First-principles data

tungsten sulfoselenide [No. 187]
functional: SevenNet-0+D3(BJ) (machine-learned potential)
atomic volume: 18.8 Å³ per atom